Compound	Space group	System	Theory	Remark	Specific surface energy [J m⁻²]	lab value
Ag$_{3}$Al$_{4}$	No. 12	(100) surface plane, film thickness 17.2 Å	MACE-MPA-0 (machine-learned potential)	-	0.83	-
NiAg$_{2}$Cu$_{3}$	No. 12	(100) surface plane, film thickness 15.9 Å	EAM (force field)	-	1.24	-
ordered PdGe$_{0.5}$Si$_{0.5}$	No. 31	(100) surface plane, film thickness 5.2 Å	DFT-PBEsol	-	1.39	-
Li$_{2}$AgCd	No. 216	(100) surface plane, film thickness 4.6 Å	PET-OMAD-S (machine-learned potential)	-	0.72	-
barium hafnium sulfide (BaHfS$_{3}$)	No. 156	(11$\bar{2}$0) surface plane, film thickness 4.4 Å	DFT-PBEsol	-	0.21	-
indium (In)	No. 139	(101) surface plane, film thickness 16.6 Å	DFT-PBEsol	doubtful: it includes the strain energy of another functional's geometry	0.44	In (I4/mmm): mean surface energy 0.674 J/m² (high temperature, near melting point)
PdNiSi	P-62m	(10-10) surface, 21.3 Å film	DFT-PBEsol	doubtful: it includes the strain energy of another functional's geometry	2.17	-
ordered Si$_{1.5}$Ge$_{0.5}$C	No. 44	(100) surface plane, film thickness 7.8 Å	PET-OMAD-S (machine-learned potential)	-	1.63	-
CaB6	Pm-3m	(110) surface, 8.8 Å film	DFT (LDA)	doubtful: it includes the strain energy of another functional's geometry	3.22	-
ordered Hf$_{0.5}$Zr$_{0.5}$O$_{2}$	No. 59	(100) surface plane, film thickness 5.4 Å	SevenNet-l3i5 (machine-learned potential)	-	1.60	-
B19 WIr	-	(100) surface plane, film thickness 13.3 Å	DFT-r2SCAN	-	2.81	-
CdZn$_{2}$O$_{3}$	No. 44	(010) surface plane, film thickness 20.4 Å	SevenNet-0 (machine-learned potential)	-	0.80	-
AgAl$_{3}$	No. 12	(001) surface plane, film thickness 4.8 Å	DFT-PBE	doubtful: it includes the strain energy of another functional's geometry	0.87	-
LiAlPI	No. 160	(11$\bar{2}$0) surface plane, film thickness 4.2 Å	DFT (LDA)	doubtful: the cells may differ in a second way, such as a distortion that only some of them made, so their differences needn't come from the stated change	-0.26	-
CdBe$_{4}$S$_{3}$Se$_{2}$	No. 160	(11$\bar{2}$0) surface plane, film thickness 7.2 Å	DFT-r2SCAN	-	0.36	-
hexagonal molybdenum phosphide	-	(11$\bar{2}$0) surface plane, film thickness 11.2 Å	CHGNet 0.3.0 (machine-learned potential)	-	1.15	-